Simulation summary

PBE run on HfZrSi2(010) (space group Pmc21), 10.5 Å film finished: work function = 3.98 eV
PBE run on Ti2GaAl (space group Pmmm), (110) surface, 9.3 Å film finished: work function = 4.29 eV
rSCAN run on CaB6(110) (space group Pm-3m), 8.8 Å film finished: work function = 5.23 eV; vs measured: CaB6 (Pm-3m): work function = 2.86 eV (thermionic emitter)
r2SCAN run on Ti2NbN3 (space group Immm), (001) surface, 13.6 Å film finished: work function = 3.35 eV
r2SCAN run on Ti2SO(010) (space group Imm2), 6.1 Å film finished: work function = 3.57 eV
LDA run on NbPS (space group Immm), (001) surface, 12.0 Å film finished: work function = 5.43 eV
LDA run on InVC2 (space group R3m), (11-20) surface, 5.1 Å film finished: work function = 4.38 eV
PBE run on VSnS3Se (space group P21/m), sheet, 2 layers finished: work function = 5.67 eV
AM05 run on PtPdSi2(100) (space group Pmn21), 3.5 Å film finished: work function = 4.83 eV
PBE run on Au3CuSn4(100) (space group C2/m), 5.5 Å film finished: work function = 4.53 eV
r2SCAN run on Hf2TiMoC4(010) (space group C2/m), 6.3 Å film finished: work function = 3.64 eV
LDA run on Si3C(11-20) (space group R3m), 6.6 Å film finished: work function = 4.95 eV
PBEsol run on In3GaSe3S, Pb-for-In substitution (Pb_In) (next to 1 In and 3 Se) in a sheet, 16.7% Pb (remark: doubtful) finished: work function = 4.61 eV
rev-vdW-DF2 run on TiTaSi2(11-20) (space group R-3m), 7.2 Å film finished: work function = 4.78 eV
rVV10 run on Fe2P2S3Se3 (space group Cm), nanosheet, 1 layer (remark: doubtful) finished: work function = 5.22 eV
PBEsol run on hexagonal Laves phase ZrAl2(10-10), 13.7 Å film finished: work function = 3.88 eV
PBE+D3(BJ) run on Li3Al2(0001) (space group R-3m), 4.7 Å film finished: work function = 2.79 eV
r2SCAN run on δ1-MoN(11-20), 4.3 Å film finished: work function = 4.07 eV; vs measured: MoN (phase not stated): work function = 5.33 eV (capacitor top electrode material)
PBE run on HfPtSi2(010) (space group Pmc21), 20.4 Å film finished: work function = 3.43 eV
r2SCAN run on Nb2CN (space group Imm2), (100) surface, 7.4 Å film finished: work function = 4.03 eV
PBEsol run on Li2AgSn2 (space group I41/amd), (001) surface, 9.9 Å film finished: work function = 4.03 eV
PBE run on L10 NiPt(110) (space group P4/mmm), 9.6 Å film finished: work function = 5.28 eV
PBE run on C49 TiSi2(001), 9.0 Å film finished: work function = 4.50 eV; vs measured: TiSi2 (Fddd): work function = 4 eV
r2SCAN run on ZrTiSi2, slab model of the (100) surface, about 10 Å thick (on the ordered crystal's own axes) finished: work function = 3.51 eV